First-principles data

formation of the TiHCl<sub>2</sub>⁺/Cl⁻ ion pair in electron collisions with free TiHCl<sub>3</sub> molecules; ωB97M-V//ωB97X-D3(BJ) (remark: not checked against measurements; a ground state's spin is unsure); thermodynamic threshold (T = 0 K) 9.23 eV
gas-phase dissociative ionization e⁻ + MoMeCl → MoCl + CH3⁺ + 2 e⁻; ωB97M-V//ωB97X-D3(BJ) (remark: not checked against measurements); thermodynamic threshold (T = 0 K) 12.06 eV
Br⁺ fragment ion production via e⁻ + MoBr₂(CO)₄ → MoBr(CO)₄ + Br⁺ + 2e⁻ in the gas phase; r²SCAN-D4//ωB97X-D3(BJ) (remark: not checked against measurements); thermodynamic threshold (T = 0 K) 14.31 eV
dissociative ionization of gas-phase FeH(CO)<sub>3</sub> by electron impact to give Fe(CO)<sub>3</sub>⁺ + H + 2e⁻; ωB97M-V//ωB97X-D3(BJ) (remark: not checked against measurements); thermodynamic threshold (T = 0 K) 9.28 eV
formation of the RuHCl<sub>2</sub>⁺/Cl⁻ ion pair in electron collisions with free RuHCl<sub>3</sub> molecules; CCSD(T)//ωB97X-D3(BJ) (remark: not checked against measurements; some of this molecule's thresholds have a large triples correction; a ground state's spin is unsure); thermodynamic threshold (T = 0 K) 8.62 eV
dissociative electron attachment to gas-phase Mo(O)H yielding MoO⁻ + H; ωB97M-V//ωB97X-D3(BJ) (remark: not checked against measurements; a ground state's spin is unsure); thermodynamic threshold (T = 0 K) 1.82 eV
gas-phase dissociative ionization e⁻ + AlMe3(thf) → AlMe2(thf)⁺ + CH3 + 2 e⁻, thf: tetrahydrofuran; r²SCAN-D4//ωB97X-D3(BJ) (remark: not checked against measurements); thermodynamic threshold (T = 0 K) 7.96 eV
production of NH<sub>2</sub>⁻ plus TiCl(NH<sub>2</sub>) by dissociative attachment of a free electron to vapor-phase TiCl(NH<sub>2</sub>)<sub>2</sub>; B2GP-PLYP-D3(BJ)//ωB97X-D3(BJ) (remark: not checked against measurements); thermodynamic threshold (T = 0 K) 3.38 eV
gas-phase ion-pair formation e⁻ + HfCp2Cl → HfCp2⁺ + Cl⁻ + e⁻; ωB97M-V//ωB97X-D3(BJ) (remark: not checked against measurements); thermodynamic threshold (T = 0 K) 7.15 eV
gas-phase dissociative ionization e⁻ + TaCl3(OtBu) → TaCl3 + OtBu⁺ (rearranged) + 2 e⁻; ωB97M-V//ωB97X-D3(BJ) (remark: not checked against measurements; a ground state's spin is unsure; spin-contaminated); thermodynamic threshold (T = 0 K) 10.44 eV
the gas-phase dissociative electron attachment e⁻ + NEt3 → CH3CH2N(CH2CH2)CH2CH3⁻ + H, parent molecule: triethylamine; ωB97M-V//ωB97X-D3(BJ) (remark: not checked against measurements); thermodynamic threshold (T = 0 K) 3.97 eV
gas-phase dissociative ionization e⁻ + Si(OMe)3(OiPr) → Si(OMe)2(OiPr)⁺ + OCH3 + 2 e⁻; B2GP-PLYP-D3(BJ)//ωB97X-D3(BJ) (remark: not checked against measurements); thermodynamic threshold (T = 0 K) 11.13 eV